Q: What does SevenNet-0 (machine-learned potential) give for Pt$_2$NiCu$_9$ intermetallic (P4/mmm)?
A: The G$_{Hill}$ is 48.36 GPa, the Hill Young's modulus E$_H$ is 132.0 GPa, the single-crystal elastic constant C11 is 202.2 GPa, the single-crystal elastic constant C12 is 141.9 GPa, the single-crystal elastic constant C13 is 142.9 GPa and the single-crystal elastic constant C33 is 202.5 GPa.